formula, symmetry, system, theory, lattice constant a [Å], lattice constant c [Å], density [g/cm³], mean distance to the nearest neighbour [Å], shortest distance from Mg to its first shell of neighbours [Å], longest distance from Mg to its first shell of neighbours [Å]
tetragonal Al2MgS2Se2, I41md, +2.4% isotropic strain within the (001) plane, DFT (PBEsol), 7.549, 10.13, 3.453, 2.459, 2.447, 2.542